First-principles data

With PBEsol, we obtain for PdCuSn (I4/mmm) an elastic stiffness coefficient c33 of 165.2 GPa, an elastic stiffness coefficient c44 of 46.49 GPa, a Poisson's ratio (Hill) of 0.375, a longitudinal sound speed in the polycrystalline material of 4.300 km s⁻¹, an aggregate shear-wave velocity VS of 1.923 km s⁻¹ and a Debye temperature from elastic constants of 254.7 K.
With PBEsol, we obtain for V2Ru3Ge2 (R3m) an elastic stiffness coefficient c33 of 351.7 GPa, an elastic stiffness coefficient c44 of 73.47 GPa, a Poisson's ratio (Hill) of 0.336, a longitudinal sound speed in the polycrystalline material of 6.140 km s⁻¹, an aggregate shear-wave velocity VS of 3.053 km s⁻¹ and a Debye temperature from elastic constants of 420.6 K.